Computed values

## fluorinated monoclinic ZrO2(-111), with 18.0 F per nm², reaction ZrCl* + 3 F* → Zr vacancy + ZrF3Cl(g) at a top Zr atom (originally bonded to 6 F; already out on the surface, 6.4 Å from its lattice site), in a rebuilt form of the surface, 1.33 nm² cell
RPBE//r²SCAN+rVV10 results
remark: not checked against measurements; the surface has many rebuilt forms, and lower ones may exist; the surface is metastable, as it has a lower form
energy required for desorption of the etch product: 0.81 eV

## a-Ga-Zn-O (cation ratio Ga:Zn = 2:1), Ga atom (bonded to 4 O; 3.43 Å from the defect) at an O vacancy (charge 0; the missing O was bonded to 2 Ga and 2 Zn; nearest metals Ga at 1.6 Å, Ga at 1.8 Å, Zn at 2.5 Å, Zn at 2.6 Å and Zn at 2.8 Å)
r²SCAN results
remark: not checked against measurements; a learned potential made the glass; with the core hole its sign may differ
initial-state Ga 1s core-level binding energy shift relative to the Ga average in the defect-free film: 0.00 eV
initial-state Ga 1s core-level binding energy shift relative to the same atom in the defect-free structure: 0.32 eV

## short-circuited Mo(110)/Pca2_1-HfO2(001)/Mo(110) heterostructure, 8 cation planes thick, bcc Mo strained to fit the film, abrupt single-domain model, polarization counted from cubic fluorite, with 1/2 O removed and 1/2 N added for each outermost cation at its top interface, polarized away from the top interface
TASK on r²SCAN+rVV10 geometries results
remark: not checked against measurements
out-of-plane electric field E_film (negative if opposed to the polarization P): 1.6 MV/cm

## anatase-type TiO2 with Ti-site co-doping by 2 Mg and 4 Sb per 12 formula units, lowest-energy arrangement identified, zero stress, space group P-1, ideal anatase setting with a ≤ b, monodomain, clamped (constant-strain) response at 0 K
PBEsol results
remark: the same calculation in r2SCAN+rVV10 missed its lab check
avg. static dielectric constant κ: 23.7
static dielectric tensor component εaa: 19.0
static dielectric tensor component εbb: 35.9
c-axis static dielectric constant: 16.3

## ordered Mg0.5Zn0.5O (Pmc2_1), Re substitutional on Mg, ordered phase of the alloy
HSE06 results
d_min(Re–O), q = +1: 1.87 angstrom
displacement of Re from the lattice site in charge state +1: 0.45 angstrom
d_min(Re–O), q = 0: 1.85 angstrom
displacement of Re from the lattice site in charge state 0: 0.46 angstrom

## α-Al2O3, complex formed by a Cu interstitial and a N substitutional on O, charge +3, spin 3/2, about C1 symmetry, nucleus: O with 4 Al at 1.90 to 2.13 Å and 1 Cu at 1.92 Å, 2.74 Å from the atom with the most spin, mean of 2 alike
r²SCAN on HSE06 geometries results
remark: the sign means little, as η is near 1
¹⁷O nuclear quadrupole coupling e²Qq/h: -3.10 MHz

## Ge dangling-bond centre with two Ge and one Si neighbours near the interface of SiO2 and relaxed Si0.25Ge0.75(001), 0.5 Å into the Si0.25Ge0.75 from interface 2, total charge 0, reaction: Ge-H → bare Ge + H on a nearby anion
HISS + transition-state theory with a kT/h prefactor results
remark: one path at one site in one model; the same calculation in HSE06 missed its lab check
common logarithm of the forward rate coefficient in s⁻¹, with zero-point correction, at 125 °C: -24.7
common logarithm of the forward rate coefficient in s⁻¹, with zero-point correction, at 400 °C: -9.1
decadic logarithm of the ZPVE-corrected rate constant of the reverse reaction in s⁻¹ at 125 °C: 0.6
decadic logarithm of the ZPVE-corrected rate constant of the reverse reaction in s⁻¹ at 400 °C: 5.8

## reaction Si2H6* → 2 SiH3* on Rh(111) precovered with 2.5 Me-amd per nm², 1.57 nm² cell, Me-amd: N,N'-dimethylacetamidinate
harmonic transition-state theory on r²SCAN+rVV10//rev-vdW-DF2 results
remark: the same calculation in rev-vdW-DF2 missed its lab check on clean surfaces' barriers; the path may rise further; only an estimate, as no saddle converged; the slab's lower magnetic state isn't used; further bonds break past the saddle
log10 of the reactive sticking probability at 300 °C, assuming no blocking by the layer: -1.4

## AlH3(N(CH3)3) adsorbed on Al/Cu-terminated η2-CuAl(001) (axes b < c < a)
detailed balance with unit sticking on optB88-vdW//rev-vdW-DF2 results
remark: the same calculation in rev-vdW-DF2 missed its lab check on binding energies
log10 of the desorption rate constant in s⁻¹ at 200 °C: -4.2
log10 of the desorption rate constant in s⁻¹ at 300 °C: -0.3
log10 of the desorption rate constant in s⁻¹ at 400 °C: 2.4

## a-In-Zn-O (cation ratio In:Zn = 1:5), O atom (bonded to 2 In and 2 Zn; 3.81 Å from the defect) at an O vacancy holding one H (charge +1; as H on metal; the missing O was bonded to 1 In and 3 Zn; nearest metals Zn at 2.1 Å, Zn at 2.2 Å, Zn at 2.4 Å, In at 2.4 Å and Zn at 3.1 Å)
HSE06 on r²SCAN geometries results
remark: such values missed their lab check; a learned potential made the glass; the sign means little, as η is near 1
nuclear quadrupole coupling constant C_Q of ¹⁷O: -2.31 MHz

## Fe_Ga with added H near the a-HfO2/a-InGaZnO4 interface, 2.9 Å deep in a-InGaZnO4, measured from interface 1
TASK results
remark: one site in one model; the glass itself may hold the carrier; not checked against measurements
(+2/+1) charge transition level above the VBM of amorphous InGaZnO4: 0.00 eV

## sinoite (N2OSi2), Ni substitutional on Si, charge 0, spin 2, about C1 symmetry, nucleus: N with 2 Si at 1.70 Å and 1 Ni at 1.84 Å, 1.84 Å from the atom with the most spin
DD-PBE0 on HSE06 geometries results
¹⁴N isotropic hyperfine coupling constant: 10.9 MHz
dipolar hyperfine coupling T of ¹⁴N (A∥ = A_iso + 2T): -1.96 MHz
¹⁴N nuclear quadrupole coupling constant: -0.99 MHz
site spin magnetisation (Voronoi-cell integration): 0.292 electrons